Simulation summary

compound	symmetry	case	method	remark	result
PdNiPt8	P4/m	-0.8% biaxial strain in the (001) plane	PBEsol+DMFT	-	maximum PM-phase persistent d-shell moment 0.513 Bohr magnetons; largest instantaneous d-shell magnetic moment 1.056 Bohr magnetons; effective mass enhancement 1.208
K2NiF4-type Ca2SiO4	-	+1% biaxial strain in the (100) plane	rigid-ion Morse (force field)	-	ΔE vs. the undeformed cell 1.551 meV/atom; average of the two in-plane principal stresses (tension taken as positive) 2.236 GPa
Zn3MgBa4Ge4	I-42m	-	SevenNet-l3i5 (machine-learned potential)	-	bulk modulus B_0 26 GPa
CaPtAs2O8	C2/m	+2% biaxial strain in the (001) plane	GGA-PBEsol	-	ΔE vs. the undeformed cell 3.645 meV/atom; average of the two in-plane principal stresses (tension taken as positive) 2.253 GPa
CuLiAuPSe4	I-4	+1% uniaxial strain along [001]	HSE	-	atomic volume 22.5 A^3/atom
chalcopyrite InLiTe2	-	+2.4% biaxial strain in the (110) plane	r2SCAN+D3(BJ)	without LO-TO splitting	highest phonon wavenumber at q = 0 (without LO–TO splitting) 317 cm⁻¹
GeTa3C3Sn	Amm2	-	HSE	-	E_f 0.35 eV/atom
HgPbTeSe	Cm	-	HSE	-	atomic volume 36.7 A^3/atom